At the HSE06 level, a Ti vacancy defect in tetragonal strontium titanium oxide (space group I4/mcm, tetragonal) (charge -3, spin 1/2, about C1 symmetry, nucleus: Sr with 12 O at 2.44 to 2.97 Å, 2.44 Å from the atom with the most spin, mean of 2 alike) (remark: this charge is never the stable one; some of the distortion may be the host's own) shows a ⁸⁷Sr quadrupolar coupling constant CQ of -30.2 MHz, an electric field gradient asymmetry parameter of 0.73, an atomic spin population (Voronoi partitioning) of -0.004 electrons, a PAW-sphere s spin population of the atom of -0.002 electrons and an atomic d spin population ρd (PAW sphere) of -0.004 electrons.